Q: What does HSE06 give for Sr$_{4}$CaTe$_{5}$ (space group I4/mmm)?
A: The volume is 37 Å³/atom.

Q: What does PBEsol give for SrIrRhO$_{6}$ (space group P312)?
A: The density is 6.494 g/cm³, the mean distance to the nearest neighbour is 1.996 Å, the lattice constant a is 5.234 Å, the lattice constant c is 5.159 Å and the mean distance from the Sr site to its 6 nearest neighbours is 2.513 Å.

Q: What does PBEsol give for HfTaIn$_{4}$ (space group P4/mmm) (-1% biaxial strain in the (001) plane)?
A: The density of states within about 0.2 eV of the Fermi level is 0.426 states/eV per atom, the energy relative to the unstrained cell is 2.567 meV/atom and the mean in-plane stress, positive in tension is -1.976 GPa.

Q: What does optB88-vdW give for Ti$_{2}$Mo$_{2}$CN (space group Imm2)?
A: The volume is 13 Å³/atom.